Calculated properties

compound; symmetry; case; theory; remark; result
amorphous HfO2 with 6.7 OH per nm²; -; "reaction O-H* + HfCl4 → O-HfCl3* + HCl at a full inhibitor layer of butanethiol (bound by BuSH + OH* → C4H9S* + H2O; 3.3 per nm²), 1.19 nm² cell, gas at 10 Pa"; transition-state theory on HSE06-D3(BJ)//r²SCAN+rVV10; "not checked against measurements; from a constrained structure, not a true saddle; one patch of a glass that a learned potential made; with estimated vibrations"; "Arrhenius activation energy of the reaction from the adsorbed state (250 °C) 0.77 eV; log10 of the rate constant of the reaction from the adsorbed state in s⁻¹ (250 °C) 5.7; log10 of the reaction probability per collision (250 °C) 0.0"
the gas-phase abstraction Ni(tmeda)Cl2 + H → Ni(CH3N(CH3)CH2CHN(CH3)CH3)Cl2 + H2; -; tmeda: tetramethylethylenediamine; ωB97X-D3(BJ); spin-contaminated; Hirshfeld charge on the Ni in the first product 0.19 e
aqueous-phase [TiO(NH3)(H2O)4]2+; -; octahedral, singlet; ωB97M-V/SMD//B3LYP-D4 with no outer waters; -; "intrinsic atomic orbital charge on Ti 1.44 e; intrinsic atomic orbital charge on the ammonia ligand 0.27 e; mean intrinsic atomic orbital charge per water ligand 0.21 e; intrinsic atomic orbital charge on the oxo ligand -0.55 e; intrinsic atomic orbital charge on the most positive H 0.458 e"
reaction dmap* → CH3N(CH3)CHCH(CH3)O* + H* on Ni/Si-terminated NiSi(111); -; dmap: 1-dimethylamino-2-propoxide; harmonic transition-state theory on r²SCAN+rVV10//rev-vdW-DF2; the same calculation in rev-vdW-DF2 missed its lab check on barriers; "log10 of the forward rate constant in s⁻¹ (200 °C) 0.7; log10 of the forward rate constant in s⁻¹ (300 °C) 2.8; log10 of the forward rate constant in s⁻¹ (400 °C) 4.3; log10 of the backward rate constant in s⁻¹ (300 °C, per site at unit coverages) -1.5"
amorphous InGaZnO4 of low density (4.75 g/cm³); -; "O atom (bonded to 1 In and 2 Zn; 2.81 Å from the defect) at an O vacancy holding one H (charge -1; as H on metal; the missing O was bonded to 2 Ga and 1 Zn; nearest metals Zn at 1.7 Å, Ga at 1.7 Å, Ga at 2.9 Å, Ga at 3.5 Å and In at 3.8 Å)"; r²SCAN; "such values missed their lab check; a learned potential made the glass; metals trap two of the electrons, and in HSE06 such forms are almost never as stable as charge +1"; "quadrupole coupling C_Q of ¹⁷O 5.63 MHz; field-gradient asymmetry η 0.12"
zinc-blende GaAs; -; silicon–hydrogen defect pair (Si(As)–H(i)), charge 0, nearly C3v symmetry, atom: the defect's H, with 1 Si and 1 Ga as neighbours; r²SCAN; -; "on-site force constant (stiffest axis, with all other atoms held) 17.6 eV/Å²; on-site force constant (middle axis, with all other atoms held) 0.30 eV/Å²; on-site force constant (softest axis, with all other atoms held) 0.29 eV/Å²; harmonic zero-point energy with H less that with D 49 meV"
an isolated pair of neutral Tc and Ag atoms; -; lowest electronic state found, relative to the separate atoms; scalar-relativistic Hartree-Fock; not checked against measurements; "interaction energy (0.8 Å apart) 568.0 eV; interaction energy (0.9 Å apart) 338.9 eV; interaction energy (1 Å apart) 209.4 eV; interaction energy (1.1 Å apart) 133.7 eV; interaction energy (1.2 Å apart) 87.77 eV; interaction energy (1.3 Å apart) 59.17 eV"
diamond cubic Si; Fd-3m; Ag on Si's site, charge 0, spin 1/2, about Cs symmetry; r²SCAN on HSE06 geometries; "not the lowest state that a search found; not HSE06's ground state; may be spin-contaminated; sensitive to the k-mesh"; "net spin on all the Ag atoms 0.15 electrons; net spin on all the Si atoms 0.85 electrons"
one Sn atom on free-standing monolayer 1H-TaS2 with one Ta vacancy; -; where it lands, in a periodic sheet of 47 atoms; rev-vdW-DF2; -; work function (on the atom's side) 5.72 eV
protonation of adsorbed acac by CH3OH* to form Hacac* and CH3O* on Pt(111); -; Hacac: acetylacetone (enol), acac: acetylacetonate; optB88-vdW//rev-vdW-DF2; not checked against measurements; reaction energy (each species adsorbed separately) 0.26 eV
Si(001)-2x1:Cl; -; reaction SiCl2(g) + Cl* → SiCl3* (insertion in a surface bond) at a surface Ge atom next to Ge, 2.36 nm² cell; HSE06-D3(BJ)//r²SCAN+rVV10; not checked against measurements; "adsorption energy before reaction (negative if bound) -0.41 eV; reaction energy (from the separated reactants to the product) -2.11 eV"
methylated amorphous SiO2 (a model of SiOCH), with 2.8 Si-CH3 and 1.4 OH per nm²; -; "reaction Hacac → acac* + H* (by O-H scission, opening one of the surface's Si-O bonds; Hacac = acetylacetone (enol)), 1.45 nm² cell, gas at 10 Pa"; transition-state theory on r²SCAN+rVV10; "this method missed its lab check on sticking probabilities; a lower path may exist; one patch of a glass that a learned potential made; the slab may have a lower form; with estimated vibrations"; "log10 of the net rate per site in s⁻¹, ignoring competing reactions (150 °C) -12.4; log10 of the net rate per site in s⁻¹, ignoring competing reactions (250 °C) -10.3; log10 of the net rate per site in s⁻¹, ignoring competing reactions (350 °C) -8.8; log10 of the net rate per site in s⁻¹, ignoring competing reactions (450 °C) -8.0"
bare Mo(110) surface; -; Cl atom (bonded to 3 Mo of the surface) of the adsorbed product of the step MoCl5 → MoCl4* + Cl*, coverage 0.89 per nm²; RPBE ΔSCF on r²SCAN+rVV10 geometries; "not checked against measurements; the product may have lower forms"; core-level Cl 2p3/2 binding-energy shift (relative to Cl bonded to H in gaseous HCl, after adding the adsorbate-free surface's work function) -3.58 eV
hydroxylated wz-ZnO(0001) slab with a bridging OH surface density of 5.6 nm⁻²; -; RuO4 adsorbed, 1.08 nm² cell; r²SCAN+rVV10; "not checked against measurements; includes a rearrangement of the surface; the polar slab has an unscreened field"; molecular adsorption energy (negative if bound) -1.18 eV
pristine Ru(0001); -; inhibitor layer of butanal (bound by butanal → C4H7O* + ½ H2), 1.57 nm² cell; RPBE//r²SCAN+rVV10; r2SCAN+rVV10 missed its lab check on layers' densities and losses; "reaction energy per added molecule (from 0 to 0.6 per nm²) 0.09 eV; reaction energy per added molecule (from 0.6 to 1.3 per nm²) 0.29 eV; reaction energy per added molecule (from 1.3 to 1.9 per nm²) -0.24 eV; reaction energy per added molecule (from 1.9 to 2.5 per nm²) 0.84 eV; reaction energy per added molecule (from 2.5 to 3.2 per nm²) 0.59 eV; reaction energy per added molecule (from 3.2 to 3.8 per nm²) 0.87 eV"
the gas-phase dissociative ionization e⁻ + SiH2F(NsBu2) → SiH2(NsBu2)⁺ + F + 2 e⁻; -; -; PBE0-D3(BJ)//ωB97X-D3(BJ); not checked against measurements; thermochemical threshold energy at 0 K 12.39 eV
one rhenium atom on an unsupported, defect-free monolayer of 1H-WS2; -; -; rev-vdW-DF2 on r²SCAN+rVV10 geometries; "the same calculation in r2SCAN+rVV10 missed its lab check; a second code binds it more weakly"; energy relative to the free atom (at the transition state for passing through) 0.83 eV
the fourth transition state in the aqueous cleavage of the Si-O bond of SiF3-OB(OH)2 (a cluster model of borosilicate glass) by HF; -; "3 further explicit waters, etchant at 1 mol/L, associative path; at this point: Si-O breaks"; ωB97M-V/SMD//B3LYP-D4; -; "Si-O Wiberg bond order (bond to the leaving group) 0.03; intrinsic atomic orbital charge on the central Si 2.07 e; intrinsic atomic orbital charge on the leaving O -0.74 e"
HfZrO4; Pc; Ti on Hf's site, polar orthorhombic phase, Hf and Zr in alternate (001) planes, charge +2, spin 1, about C1 symmetry, nucleus: Hf with 7 O at 2.11 to 2.22 Å, 3.28 Å from the atom with the most spin; r²SCAN on HSE06 geometries; a lower, rearranged state exists; net spin on the atom (in its Voronoi cell) -0.009 electrons
one Pt atom on free-standing graphene with a single C vacancy, at 4% biaxial tension; -; -; rev-vdW-DF2 on r²SCAN+rVV10 geometries; the same calculation in r2SCAN+rVV10 missed its lab check; "binding energy (at its deepest site, against the free atom, positive if bound) 8.51 eV; energy relative to the free atom (at the transition state for passing through) -6.93 eV; energy relative to an adatom on the pristine sheet (at its deepest site) -6.38 eV; energy relative to an adatom on the pristine sheet (at the transition state for passing through) -4.80 eV"
gas-phase reaction Zr(tBu)(NMe2)3 → ZrH(NMe2)3 + Me2C=CH2; -; -; PBE0-D3(BJ); not checked against measurements; "activation enthalpy at 298 K (one step) 125.9 kJ/mol; activation entropy at 298 K and 1 bar (one step) -4 J/(mol K)"
isolated system of one neutral titanium atom and one neutral lutetium atom; -; lowest electronic state found, relative to the separate atoms; scalar-relativistic r²SCAN; not checked against measurements; "interaction energy (0.3 Å apart) 8797.5 eV; interaction energy (0.35 Å apart) 5852.9 eV; interaction energy (0.4 Å apart) 3990.3 eV; interaction energy (0.45 Å apart) 2767.7 eV; interaction energy (0.5 Å apart) 1967.8 eV; interaction energy (0.6 Å apart) 1066.3 eV"
FSG dielectric (SiOF) with [F] = 7 at.% (Si36F8O68); -; one Xe atom, at one cell's lowest site, centred 3.17 Å from the nearest atom of the undisturbed glass, closest contact Xe to O 3.35 Å; r²SCAN on r²SCAN+rVV10 geometries; "not checked against measurements; the glass is a bond-switching model"; solution energy (from the free gas, negative if bound) 0.06 eV
the reaction HCl* → Cl* + H* on Si-terminated tetragonal MoSi2(112) precovered with 14.5 O per nm²; -; 1.24 nm² cell; r²SCAN+rVV10//rev-vdW-DF2; "not checked against measurements; the surface itself rearranges; the layer rearranges into a higher form than its reference, and a lower one may exist; the layer has a lower arrangement that the search missed; may include a further rebuilding of the surface"; reaction energy (each species adsorbed separately) -1.56 eV